First-principles data

DFT-PBE predicts that the Ti_In defect in tetragonal F2 H1 In1 (space group P4/mmm) (1 in every 8 substituted) (remark: doubtful) has a substitution energy E_sub of -2.97 eV. DFT-r2SCAN predicts that the P_As defect (site 1 of 2) in monoclinic Al2 As1 In2 Sb3 (space group Pm) (1 in every 4 substituted) has a substitution energy E_sub of 0.06 eV. DFT-PBEsol predicts that the Ga_In defect in monoclinic ordered Sc₀.₇₅In₀.₂₅N (space group C2/m) (1 in every 4 substituted) has a substitution energy E_sub of -0.49 eV. r²SCAN+D3(BJ) predicts that the Cd_Ga defect (site 2 of 2) in triclinic Ga1 In2 Se3 (space group P1) (1 in every 6 substituted) has a substitution energy E_sub of 0.94 eV. DFT-PBEsol gives Mn substituting for Cu in γ-CuBr (space group F-43m) (1 in 16) a substitution energy E_sub of 1.27 eV. DFT (LDA) predicts that the As_Te defect (6-fold site) in tellurantimony (Sb₂Te₃) (1 in every 21 substituted) (remark: doubtful: it includes the strain energy of another functional's geometry) has a substitution energy E_sub of 0.62 eV. DFT-r2SCAN predicts that Ta substituting for Zr (4-fold site) in Zr3GeO8 (space group I-42m) (1 in 6) has a substitution energy E_sub of 3.42 eV. SevenNet-0+D3(BJ) (machine-learned potential) gives the Ga_Zn defect in rhombohedral Mg1 O6 Si2 Zn1 (space group R3) (1 in every 4 substituted) a substitution energy E_sub of 0.70 eV. WC predicts that the F_O defect (next to 3 Mg and 1 Zn) in trigonal ordered Mg₀.₅Zn₀.₅O (space group P3m1) (1 in every 18 substituted) (remark: doubtful: it includes the strain energy of another functional's geometry) has a substitution energy E_sub of 0.42 eV. PBE+D3(BJ) gives the P_Te defect in hexagonal Hf1 S2 Te2 W1 (space group P6̄m2) (1 in every 8 substituted) a substitution energy E_sub of 0.32 eV. vdW-DF-cx predicts that the Ga_Sn defect in rhombohedral ordered Sn₀.₁Ge₀.₉ (space group R3m) (1 in every 4 substituted) (remark: doubtful: it includes the strain energy of another functional's geometry) has a substitution energy E_sub of -0.32 eV. DFT-PBEsol gives the Nb_W defect in cubic O3 W1 (space group Im3̄) (1 in every 8 substituted) (remark: doubtful: it includes the strain energy of another functional's geometry) a substitution energy E_sub of -0.05 eV. DFT-PBEsol gives Zn substituting for Pd in PtPdSi (space group C2/m) (1 in 8) a substitution energy E_sub of 1.52 eV. r²SCAN+D3(BJ) predicts that the Cl_O defect in tetragonal Cs1 O6 Os2 (space group I4₁/amd) (1 in every 24 substituted) has a substitution energy E_sub of 0.95 eV. DFT (LDA) predicts that P substituting for O in Ba2OI2 (space group Ibam) (1 in 10) has a substitution energy E_sub of 6.50 eV. SevenNet-l3i5 (machine-learned potential) predicts that the Nb_Ti defect in N1 Ti1 (1 in every 16 substituted) has a substitution energy E_sub of 1.69 eV.